[PET-OMAD-S (machine-learned potential)] ScCu [Pm-3m], on the lattice of ScAg (remark: without LO-TO splitting): top zone-centre optical mode = 138 cm-1
[r2SCAN+rVV10] ordered PtS1.5Te0.5 [P3m1]: electronic DOS in a window of about ±0.2 eV centered on the Fermi energy = 0.127 states/eV per atom